Computed values

According to the RPA on formation and cohesion (on r2SCAN's orbitals), tetragonal Cs2MgTe2 (P-4m2, No. 115) has a formation energy by the RPA of -1.17 eV per atom.